AgAu$_5$In$_4$Sb$_4$ [P$\bar{1}$] by r²SCAN → unit-cell edge length a 6.863 angstrom, unit cell dimension b 6.875 angstrom, cell parameter along the c axis 8.233 angstrom, volumetric mass density 10.02 g/cm3, average nearest-neighbor distance 2.751 angstrom, shortest In–X distance (X in the first shell) 2.770 angstrom
Na$_2$LaYTe$_4$ [P2/m] by HSE → volumetric mass density 4.905 g/cm3, average nearest-neighbor distance 3.159 angstrom, unit-cell edge length a 7.824 angstrom, unit cell dimension b 4.515 angstrom, cell parameter along the c axis 7.954 angstrom, conventional unit cell angle β 109.1 degrees